Calculated properties

Q: What does PET-OMAD-S (machine-learned potential) give for C1 Nb1 (space group P-6m2, hexagonal)?
A: The VRH shear modulus G is 111.3 GPa, the VRH Young's modulus is 292.3 GPa, the C11 is 423.4 GPa, the C12 is 150.0 GPa, the C13 is 156.4 GPa and the C33 is 602.8 GPa.
In experiments on C1 Nb1 (B1, Fm-3m), the shear modulus is 188 GPa (300 K). In experiments on C1 Nb1 (Fm-3m), the Young's modulus is 580 GPa.

Q: What does MACE-MPA-0 (machine-learned potential) give for B2 N1 P1 (space group P-4m2, tetragonal) (remark: doubtful: it relaxed to a cell whose proportions differ from the given one's by over 8%)?
A: The VRH shear modulus G is 90.52 GPa, the VRH Young's modulus is 230.2 GPa, the C11 is 244.9 GPa, the C12 is 58.36 GPa, the C13 is 177.3 GPa and the C33 is 378.7 GPa.

Task: estimate the rVV10 result for α-MoO3.
Answer: VRH shear modulus G 43.28 GPa, VRH Young's modulus 103.5 GPa and VRH Poisson's ratio 0.196

Task: estimate the PET-OMat-S (machine-learned potential) result for Pb2 Pt1 (space group I4/mcm, tetragonal).
Answer: VRH shear modulus G 12.73 GPa, VRH Young's modulus 35.82 GPa, C11 90.52 GPa, C12 59.16 GPa, C13 47.99 GPa and C33 87.18 GPa